At the SOGGA level, ZnMnP in P4/nmm shows a density of states within about 0.2 eV of the Fermi energy of 0.592 states/eV per atom, a spin polarization ratio near the Fermi energy of 0.83 % and a highest spin magnetic moment among all atomic sites of 0.745 μB.

At the PBEsol level, AgLi₃Te in P6₃/m shows a density of states within about 0.2 eV of the Fermi energy of 0.290 states/eV per atom.

At the r2SCAN-L level, GaRe₃ in Fm3̄m shows a density of states within about 0.2 eV of the Fermi energy of 0.899 states/eV per atom.

According to GFN1-xTB (tight binding), NbS in P63/mmc (started as wurtzite) has a density of states within about 0.2 eV of the Fermi energy of 3.599 states/eV per atom and a ⟨vF⟩ of 0.886 10⁵ m/s.

At the HSE06 level, Ta2WTi in Fm-3m shows a density of states within about 0.2 eV of the Fermi energy of 1.152 states/eV per atom and a ⟨vF⟩ of 5.340 10⁵ m/s.

According to PBEsol, IrSi₅Ti₂ in C222 has a density of states within about 0.2 eV of the Fermi energy of 0.476 states/eV per atom, a Voigt–Reuss–Hill shear modulus of 81.81 GPa, a Young's modulus (Voigt–Reuss–Hill average) of 211.6 GPa, a Poisson's ratio (Hill) of 0.293, a longitudinal acoustic velocity (polycrystalline average) of 6.516 km s⁻¹ and a shear sound speed (polycrystalline) of 3.523 km s⁻¹.

At the BLYP level, HfK₂O₆Ru in Fm3̄m (same cell size and shape as K₂NbRuO₆) shows a density of states within about 0.2 eV of the Fermi energy of 0.483 states/eV per atom.

At the BLYP level, FeRhSi₂ in P4/mmm (same cell size and shape as FeCoSi₂) shows a density of states within about 0.2 eV of the Fermi energy of 0.518 states/eV per atom, a ⟨vF⟩ of 3.652 10⁵ m/s, a spin polarization ratio near the Fermi energy of 62.72 % and a highest spin magnetic moment among all atomic sites of 0.752 μB.

At the r2SCAN-L level, AuSn₂ in R3̄m shows a density of states within about 0.2 eV of the Fermi energy of 0.481 states/eV per atom and a ⟨vF⟩ of 9.400 10⁵ m/s.

According to TM, 4H-Ag in P6₃/mmc (uniaxial strain ∥ [112̄0]: +1.2%) has a density of states within about 0.2 eV of the Fermi energy of 0.276 states/eV per atom, a ⟨vF⟩ of 13.37 10⁵ m/s, a strain energy Es of 0.897 meV per atom and a stress along the uniaxial loading direction (positive for tension) of 1.338 GPa.

At the LDA level, SrLaAg2Ga2 in P-3m1 shows a density of states within about 0.2 eV of the Fermi energy of 0.877 states/eV per atom.

At the OFR2 level, Sc₂Zn in I4/mmm shows a density of states within about 0.2 eV of the Fermi energy of 1.318 states/eV per atom and a ⟨vF⟩ of 1.970 10⁵ m/s.

At the WC level, FeB-type GeZr shows a density of states within about 0.2 eV of the Fermi energy of 0.250 states/eV per atom.

According to OFR2, MoPd3 in R-3m has a density of states within about 0.2 eV of the Fermi energy of 0.995 states/eV per atom and a ⟨vF⟩ of 4.023 10⁵ m/s.

At the r2SCAN level, Sc₂Si₃ in Imm2 (same cell size and shape as Y₂Si₃) shows a density of states within about 0.2 eV of the Fermi energy of 0.380 states/eV per atom, an intraband plasma frequency ωp (isotropic average) of 2.473 eV and a bulk resistivity × MFP, directional mean of 34.56 10⁻¹⁶ Ω m².

At the HSE12 level, CrCu₂Pd in P4/mmm shows a density of states within about 0.2 eV of the Fermi energy of 0.243 states/eV per atom, a spin polarization ratio near the Fermi energy of 31.06 % and a highest spin magnetic moment among all atomic sites of 4.017 μB.

At the r2SCAN+D3(BJ)+SOC level, 1T-VTe2 in P-3m1 (-4.5% biaxial strain in the (0001) plane) shows a density of states within about 0.2 eV of the Fermi energy of 0.600 states/eV per atom, a highest spin magnetic moment among all atomic sites of 1.579 μB and a maximum absolute m_orb over all atomic sites of 0.039 μB.

At the optB88-vdW level, Al₂Pd₃Sc in P4/mmm shows a density of states within about 0.2 eV of the Fermi energy of 0.470 states/eV per atom.

According to optB88-vdW, GeSiC in Imm2 (-1.5% uniaxial strain along [100]) has a density of states within about 0.2 eV of the Fermi energy of 0.061 states/eV per atom, a strain energy Es of 2.646 meV per atom and a stress along the uniaxial loading direction (positive for tension) of -3.692 GPa.

At the HSEsol level, La3Ga2 in I4/mmm (on the lattice of La3Cd2) shows a density of states within about 0.2 eV of the Fermi energy of 1.013 states/eV per atom.

According to WC, Ga2AlPSb2 in P3m1 (+2% biaxial strain in the (10-10) plane) has a density of states within about 0.2 eV of the Fermi energy of 0.042 states/eV per atom.

According to r2SCAN+rVV10, Al₅TiY₄ in P4/mmm has a density of states within about 0.2 eV of the Fermi energy of 0.338 states/eV per atom, a spin polarization ratio near the Fermi energy of -9.58 % and a highest spin magnetic moment among all atomic sites of 0.963 μB.

At the vdW-DF3-opt2 level, Cu₂MgSc in P4/mmm shows a density of states within about 0.2 eV of the Fermi energy of 0.560 states/eV per atom and a ⟨vF⟩ of 5.583 10⁵ m/s.

At the PBEsol level, GaZnZr in C2/m (same cell size and shape as ZrAuGa) shows a density of states within about 0.2 eV of the Fermi energy of 0.371 states/eV per atom, an intraband plasma frequency ωp (isotropic average) of 3.228 eV and a bulk resistivity × MFP, directional mean of 21.97 10⁻¹⁶ Ω m².